Simulation summary

r2SCAN+rVV10 run on a shorted capacitor of polar (Pca21) Hf0.5Zr0.5O2 (001) between Ti-ended TiN(111) electrodes, 8 cation planes thick, ordered alloy, rock-salt TiN strained to fit the film, abrupt single-domain model, polarization counted from cubic fluorite, with Ru in place of the metal of the electrode's first plane at its top interface, polarized away from the top interface, planes counted from the interface that the polarization points away from (remark: not checked against measurements; the film became distorted at an interface) finished: density of states at the Fermi level in cation plane 1 = 0.026 per eV per cation, density of states at the Fermi level in cation plane 2 = 0.0016 per eV per cation, density of states at the Fermi level in cation plane 3 = 0.00017 per eV per cation, density of states at the Fermi level in cation plane 4 = 8.2e-05 per eV per cation, density of states at the Fermi level in cation plane 5 = 0.00066 per eV per cation, density of states at the Fermi level in cation plane 6 = 0.0098 per eV per cation
PBEsol ΔSCF on HSE06 geometries run on amorphous HfO2 on amorphous InGaZn4O7, O atom (bonded to 1 H at 1.00 Å, 1 Zn at 1.99 Å and 1 In at 2.08 Å; bonded to the added H; 2.1 Å into the amorphous InGaZn4O7 from the interface) at N on O's site with added H (charge +6; 4.0 Å into the amorphous InGaZn4O7 from the interface) in a stack (remark: atoms' shifts narrowly missed their lab check; one small model of the interface; includes a wider rearrangement of the stack; an unsure alignment; atoms move off their sites) finished: core-level O 1s binding-energy shift (relative to the same atom without the defect) = 1.66 eV, initial-state part of the O 1s shift (relative to the same atom without the defect) = 0.88 eV, final-state (screening) part of the O 1s shift (relative to the same atom without the defect) = 0.78 eV